NaTaO₂ in P6₃/mmc by r2SCAN => volume 10.8 Å³/atom
Mg₂VSbO₆ in R3 by r2SCAN => energy above hull 85 meV/atom, cohesive energy 5.20 eV/atom, density 5.00 g/cm³, formation energy with spin-orbit coupling -2.425 eV/atom